Calculated properties

Q: What does r²SCAN give for SnPd2Ca8 (C2/m, monoclinic)?
A: The interband contribution to ε2 at 0.5 eV is 48, the interband contribution to ε2 at 0.75 eV is 40, the interband contribution to ε2 at 1 eV is 30, the interband contribution to ε2 at 1.25 eV is 26, the interband contribution to ε2 at 1.5 eV is 18 and the interband contribution to ε2 at 2 eV is 10.

Task: estimate the r²SCAN result for Cu4Y2Ge3Si (P-4m2, tetragonal).
Answer: interband contribution to ε2 at 3 eV 14 and interband contribution to ε2 at 5 eV 8.9

Q: What does r²SCAN give for Au5AgPd6 (Cmmm, orthorhombic)?
A: The interband contribution to ε2 at 0.5 eV is 30, the interband contribution to ε2 at 0.75 eV is 23, the interband contribution to ε2 at 1 eV is 23, the interband contribution to ε2 at 1.25 eV is 26, the interband contribution to ε2 at 1.5 eV is 25 and the interband contribution to ε2 at 2 eV is 15.

Q: What does r²SCAN give for SrPd7Sn2P2 (C2/m)?
A: The interband contribution to ε2 at 0.5 eV is 51, the interband contribution to ε2 at 0.75 eV is 33, the interband contribution to ε2 at 1 eV is 28, the interband contribution to ε2 at 1.25 eV is 22, the interband contribution to ε2 at 1.5 eV is 17 and the interband contribution to ε2 at 2 eV is 13.

Task: estimate the r²SCAN result for AuPt3Ba2Ge4 (P-4m2, tetragonal).
Answer: interband contribution to ε2 at 0.5 eV 49, interband contribution to ε2 at 0.75 eV 37, interband contribution to ε2 at 1 eV 33, interband contribution to ε2 at 1.25 eV 25, interband contribution to ε2 at 1.5 eV 19 and interband contribution to ε2 at 2 eV 15

Task: estimate the r²SCAN+rVV10 result for ordered SnTe0.5Se0.5 (R-3m, rhombohedral).
Answer: interband contribution to ε2 at 0.5 eV 12, interband contribution to ε2 at 0.75 eV 18, interband contribution to ε2 at 1 eV 31, interband contribution to ε2 at 1.25 eV 39, interband contribution to ε2 at 1.5 eV 52 and interband contribution to ε2 at 2 eV 53

Q: What does r²SCAN give for Rh2Ga2Ge (P-3m1)?
A: The interband contribution to ε2 at 0.5 eV is 37, the interband contribution to ε2 at 0.75 eV is 21, the interband contribution to ε2 at 1 eV is 7.0, the interband contribution to ε2 at 1.25 eV is 4.1, the interband contribution to ε2 at 1.5 eV is 5.7 and the interband contribution to ε2 at 2 eV is 19.

Q: What does r²SCAN+rVV10 give for Ag2AsTeS4 (P1, triclinic)?
A: The interband contribution to ε2 at 3 eV is 4.9 and the interband contribution to ε2 at 5 eV is 5.8.

Q: What does r²SCAN give for Ga2ZnRh4Y (P4/mmm, tetragonal)?
A: The interband contribution to ε2 at 3 eV is 17 and the interband contribution to ε2 at 5 eV is 7.7.

Q: What does r²SCAN give for SnPd7Sb2Te2 (I4/mmm, tetragonal)?
A: The interband contribution to ε2 at 0.5 eV is 41, the interband contribution to ε2 at 0.75 eV is 51, the interband contribution to ε2 at 1 eV is 56, the interband contribution to ε2 at 1.25 eV is 41, the interband contribution to ε2 at 1.5 eV is 33 and the interband contribution to ε2 at 2 eV is 19.

Task: estimate the r²SCAN result for Zr4CuS8 (F-43m, cubic).
Answer: interband contribution to ε2 at 3 eV 6.7 and interband contribution to ε2 at 5 eV 7.3

Task: estimate the r²SCAN result for antiperovskite RhFe3N.
Answer: interband contribution to ε2 at 0.5 eV 57, interband contribution to ε2 at 0.75 eV 48, interband contribution to ε2 at 1 eV 44, interband contribution to ε2 at 1.25 eV 21, interband contribution to ε2 at 1.5 eV 16 and interband contribution to ε2 at 2 eV 18

Q: What does r²SCAN give for InRh2Gd (P4/mmm, tetragonal)?
A: The interband contribution to ε2 at 3 eV is 10 and the interband contribution to ε2 at 5 eV is 9.0.

Task: estimate the r²SCAN result for Cu3PdCa4 (Pmm2, orthorhombic).
Answer: interband contribution to ε2 at 3 eV 5.7 and interband contribution to ε2 at 5 eV 3.5

Q: What does r²SCAN give for Zr2Hf3CaN6 (C2/m, monoclinic)?
A: The interband contribution to ε2 at 0.5 eV is 46, the interband contribution to ε2 at 0.75 eV is 41, the interband contribution to ε2 at 1 eV is 67, the interband contribution to ε2 at 1.25 eV is 26, the interband contribution to ε2 at 1.5 eV is 14 and the interband contribution to ε2 at 2 eV is 4.8.

Task: estimate the r²SCAN result for Ga3AuPd2Mg3 (P-62m, hexagonal).
Answer: interband contribution to ε2 at 3 eV 10 and interband contribution to ε2 at 5 eV 4.8

Q: What does r²SCAN give for Al4RuLaSi2 (P4/mmm, tetragonal)?
A: The interband contribution to ε2 at 0.5 eV is 49, the interband contribution to ε2 at 0.75 eV is 37, the interband contribution to ε2 at 1 eV is 41, the interband contribution to ε2 at 1.25 eV is 35, the interband contribution to ε2 at 1.5 eV is 28 and the interband contribution to ε2 at 2 eV is 23.

Task: estimate the r²SCAN+rVV10 result for TaKSe3 (P63mc, hexagonal).
Answer: interband contribution to ε2 at 0.5 eV 1.4, interband contribution to ε2 at 0.75 eV 3.4, interband contribution to ε2 at 1 eV 4.2, interband contribution to ε2 at 1.25 eV 2.8, interband contribution to ε2 at 1.5 eV 3.9 and interband contribution to ε2 at 2 eV 10

Task: estimate the r²SCAN+rVV10 result for TlTe (I4/mcm).
Answer: interband contribution to ε2 at 3 eV 15 and interband contribution to ε2 at 5 eV 7.2

Task: estimate the r²SCAN result for PtCoFe (P63/mmc, hexagonal).
Answer: interband contribution to ε2 at 0.5 eV 5.5, interband contribution to ε2 at 0.75 eV 24, interband contribution to ε2 at 1 eV 19, interband contribution to ε2 at 1.25 eV 33, interband contribution to ε2 at 1.5 eV 39 and interband contribution to ε2 at 2 eV 36

Task: estimate the r²SCAN result for Rh2NiNb (P4/mmm, tetragonal).
Answer: interband contribution to ε2 at 3 eV 36 and interband contribution to ε2 at 5 eV 7.8

Task: estimate the r²SCAN result for SnInSc6 (P4/mmm, tetragonal).
Answer: interband contribution to ε2 at 3 eV 8.8 and interband contribution to ε2 at 5 eV 9.1

Task: estimate the r²SCAN result for InPdNiY (F-43m, cubic).
Answer: interband contribution to ε2 at 3 eV 3.7 and interband contribution to ε2 at 5 eV 11

Task: estimate the r²SCAN result for ZnCuV (I4mm, tetragonal).
Answer: interband contribution to ε2 at 3 eV 15 and interband contribution to ε2 at 5 eV 7.9